DFT results

Si(100)-(2×1), with one NH2 and one H on each dimer, and every NH2 on the same side of the row, reaction Si-H* + RuCp2 → Si-Ru(C5H5)* + CpH (RuCp2 = bis(cyclopentadienyl)ruthenium), 1.18 nm² cell by HSE06-D3(BJ)//r2SCAN+rVV10 with a ωB97M-V cluster correction (remark: not checked against measurements) => ΔE, separated reactants → adsorbed products 1.70 eV, reaction energy including product desorption, relative to the separated reactants 1.78 eV, product desorption energy 0.07 eV